{"formula": "Nb4Ta3", "sg": "#139", "xc": "HSEsol", "incompressibility [GPa]": 200}
{"formula": "Li3NbSe3Te", "sg": "#160", "xc": "PET-OMAD-S (machine-learned potential)", "incompressibility [GPa]": 9}